bond scission of adsorbed Mo(OH)F4 that gives MoOF4* and H* on molybdenum (110) by harmonic transition-state theory on optB88-vdW//rev-vdW-DF2 (remark: the same calculation in rev-vdW-DF2 missed its lab check on barriers) → decadic logarithm of the forward rate coefficient in s⁻¹ at 200 °C 5.1, decadic logarithm of the forward rate coefficient in s⁻¹ at 300 °C 6.7, decadic logarithm of the forward rate coefficient in s⁻¹ at 400 °C 7.8, 300 °C reverse rate constant per site at unit coverages, log10(k/s⁻¹) -0.7
reaction AlH3(N(CH3)3)* → AlH2(N(CH3)3)* + H* on Al/Sc-terminated Al3Sc(111) precovered with 10.3 Sc per nm², A = 1.16 nm² by harmonic transition-state theory on RPBE//rev-vdW-DF2 (remark: it may split as it lands; the saddle has no imaginary mode on a rigid slab; may be too fast, as any rise to the separated fragments isn't counted) → decadic logarithm of the forward rate coefficient in s⁻¹ at 200 °C 12.1, decadic logarithm of the forward rate coefficient in s⁻¹ at 300 °C 12.3, decadic logarithm of the forward rate coefficient in s⁻¹ at 400 °C 12.4